First-principles data

formula; system; theory; remark; activation free energy at 25 °C (largest rise from the reactants or any earlier minimum) [kJ mol⁻¹]; base-10 logarithm of the per-bond Eyring rate in s⁻¹ at 25 °C and an etchant concentration of 1 mol L⁻¹
HF attack on a SiF3-OSiH3 cluster representing SiO2 with Si–O bond rupture in aqueous medium; no added explicit waters, c(etchant) = 1 mol dm⁻³, via an associative pathway; r2SCAN-D4/SMD//B3LYP-D4; this method missed its lab check; 92.6; -3.4
aqueous Si-Br bond breaking on post-halogen-etch Si (Si(SiH3)3-Br cluster) with H3PO4 as the attacking species; 3 additional explicit water molecules, 1 M etchant, associative mechanism; LC-ωPBE-D3(BJ)/SMD//B3LYP-D4; this method missed its lab check; 29.0; 7.7